## Lu2C2N4O (space group #15), constrained to the La2C2N4O lattice
HSE06+BSE results
remark: doubtful
binding energy of the lowest direct exciton: 0.584 eV
energy of the lowest bright exciton: 3.987 eV
refractive index at 589 nm with excitons: 2.205

## MnGe4S5 (space group #79)
DFT (PBEsol) results
remark: not the ground state
bulk modulus: 56 GPa

## Sc2Zn2S2Se3 (space group #164)
PET-MAD-S 1.6+D3(BJ) (machine-learned potential) results
remark: without LO-TO splitting
highest zone-center phonon: 467 cm-1

## In2PSb (space group #156)
DFT (r2SCAN) results
formation energy: -0.2 eV/atom

## Ag2MgGeSe4 (space group #42)
r2SCAN+rVV10 results
median energy of the optical transitions: 4.696 eV

## Al2Ga3Ti3 (space group #47)
DFT (r2SCAN) results
volume: 16 Å³/atom

## epsilon-Ti2N (space group #136), (110) biaxial strain, ε∥ = +2.4%, ε⊥ = 0
DFT (r2SCAN) results
mean distance to the nearest neighbour: 2.099 Å
shortest distance from Ti to its first shell of neighbours: 2.083 Å
longest distance from Ti to its first shell of neighbours: 2.127 Å

## AlCu3S4 (space group #121)
HSE03 results
calculated band gap: 0.0 eV